Simulation summary

Task: estimate the r2SCAN+rVV10 result for In<sub>2</sub>Se (space group Cmcm, #63).
Answer: ε<sub>2</sub>^inter(3 eV) 19 and ε<sub>2</sub>^inter(5 eV) 5.2

Q: What does r²SCAN give for A15 Zr3Au (space group Pm-3n)?
A: The ε<sub>2</sub>^inter(0.5 eV) is 68, the ε<sub>2</sub>^inter(0.75 eV) is 47, the ε<sub>2</sub>^inter(1 eV) is 59, the ε<sub>2</sub>^inter(1.25 eV) is 44, the ε<sub>2</sub>^inter(1.5 eV) is 43 and the ε<sub>2</sub>^inter(2 eV) is 24.

Q: What does r2SCAN+rVV10 give for Bi<sub>4</sub>Au<sub>4</sub>Ba (space group P4<sub>2</sub>/nmc, #137)?
A: The ε<sub>2</sub>^inter(0.5 eV) is 37, the ε<sub>2</sub>^inter(0.75 eV) is 45, the ε<sub>2</sub>^inter(1 eV) is 38, the ε<sub>2</sub>^inter(1.25 eV) is 30, the ε<sub>2</sub>^inter(1.5 eV) is 34 and the ε<sub>2</sub>^inter(2 eV) is 28.

Q: What does r²SCAN give for Al<sub>2</sub>Cu<sub>2</sub>RhNiHf<sub>2</sub> (space group P-4m2, #115)?
A: The ε<sub>2</sub>^inter(3 eV) is 14 and the ε<sub>2</sub>^inter(5 eV) is 14.